Simulation summary

YHfCu2 (P4/mmm) by r²SCAN → heat of formation -0.16 eV per atom
As$_2$BeK$_3$Rb (R3m, No. 160) by r²SCAN → heat of formation -0.55 eV per atom
vacancy-ordered double perovskite Cs$_2$I$_6$Te by PET-MAD-S 1.6 (machine-learned potential) → heat of formation -1.12 eV per atom
ordered PbSnSe$_{0.5}$Te$_{1.5}$ (R3m, No. 160) by GGA-PBEsol → heat of formation -0.37 eV per atom
Cu$_2$HfPt (P4/mmm, No. 123) by HSE → heat of formation -0.35 eV per atom
Ag$_2$HfZn$_3$ (P4/mmm, No. 123) by PET-MAD-S 1.6 (machine-learned potential) (remark: doubtful: it relaxed to a cell whose proportions differ from the given one's by over 8%) → heat of formation -0.12 eV per atom
MoRuSi (I4mm, No. 107) by GGA-PBEsol → heat of formation -0.44 eV per atom
Cu$_2$Pd$_5$Pt (I4/mmm, No. 139) by PET-OMat-S (machine-learned potential) → heat of formation -0.08 eV per atom
CaPdH2 (R-3m) by r²SCAN → heat of formation -0.54 eV per atom
Ag$_2$Pt$_3$Sr (P6/mmm, No. 191) by HSE (remark: doubtful: it includes the strain energy of another functional's geometry) → heat of formation -0.46 eV per atom
ordered Hf$_{0.5}$Zr$_{0.5}$TaV$_2$Ge$_2$ (I4mm, No. 107) by vdW-DF3-opt2 → heat of formation -0.54 eV per atom
SiW (P2$_1$3, No. 198) by LAK → heat of formation -0.06 eV per atom